{"compound": "bare Ru(0001) vs. a-SiO2 (4.1 OH/nm²)", "system": "initial uptake of (2,4-dimethylpentadienyl)(ethylcyclopentadienyl)ruthenium after the inhibitor (dimethylamino)trimethylsilane (100 Pa; a layer with a one-molecule gap in each cell wherever it stays), precursor at 10 Pa", "method": "transition-state theory on optB88-vdW//r2SCAN+rVV10 (no better than guessing on published processes)", "remark": "r2SCAN+rVV10 missed its lab check on sticking probabilities; first steps on ideal surfaces, not a film's selectivity; one patch of a glass that a learned potential made; the slab has a lower form; this approach missed its lab check on selectivity; uptake on Ru(0001) may be too high; uptake on SiO2 is rough", "log10 of the ratio of the uptake rate on Ru(0001) to that on SiO2 at 150 °C": 15.7, "log10 of the ratio of the uptake rate on Ru(0001) to that on SiO2 at 250 °C": 13.8}